First-principles data

Experimentally, Pb4SeBr6 (orthorhombic, Imm2) has a density of 6.84 g/cm³ (experimental, not from X-rays). r2SCAN+rVV10 gives Pb4SeBr6 (space group Cm, monoclinic) a calculated density of 6.82 g/cm³, a decomposition energy (negative if stable) of 23 meV/atom and an energy of cohesion of 3.14 eV per atom. r2SCAN+U gives NbMn7Li16Te8O48 (space group P1, triclinic) an E_f of -1.81 eV per atom.